crystal  symmetry  system  method  result
SnGeSi$_2$O$_8$  P2/m  -  DFT-PBEsol  low-frequency dielectric constant 12.4
Mg$_2$Zn$_2$S$_3$Te  R3m  -  SevenNet-l3i5 (machine-learned potential)  volume per atom 24.0 Å3/atom
Mg$_2$Cd$_4$S$_3$Se$_3$  Cm  lattice fixed to that of Mg$_2$Pb$_4$S$_3$Se$_3$  HISS  calculated minimum direct band gap 1.843 eV
CsLiPtF$_6$  P312  -  SevenNet-0 (machine-learned potential)  E$_{form}$ -2.11 eV atom⁻¹
MgSiAs2  Pna21  -  DFT-r2SCAN  volume per atom 23.5 Å3/atom
Cs$_3$TaO$_2$S$_2$  Imm2  -  DFT-PBEsol  low-frequency dielectric constant 6.7
YWO$_4$  Cmmm  under biaxial strain of -1% in the (001) plane  DFT-r2SCAN  volume per atom 12.8 Å3/atom
W$_2$IrCo  P4/mmm  lattice fixed to that of W$_2$IrRh  DFT-HSE06  density of electronic states g(E) within roughly 0.2 eV on either side of the Fermi level 0.355 states/eV per atom; mean carrier speed at the Fermi energy 8.401 10⁵ m/s